Computed values

1. Pca2_1 ZrO2 (110) slab in vacuum (3 cation layers), c as the polar axis, unpassivated: r2SCAN+rVV10 (remark: not checked against measurements; the film left that phase as it relaxed, and what it became depends on the search) interlayer separation Δz between cation planes 1 and 2 (plane 1 at the surface, two-face average) 1.667 Å
2. CH3CN adsorbed on Co(0001): detailed balance with unit sticking on RPBE//rev-vdW-DF2 (remark: the same calculation in rev-vdW-DF2 missed its lab check on binding energies) base-10 logarithm of the desorption rate constant in s⁻¹ at 200 °C 9.9, base-10 logarithm of the desorption rate constant in s⁻¹ at 300 °C 11.1, base-10 logarithm of the desorption rate constant in s⁻¹ at 400 °C 11.9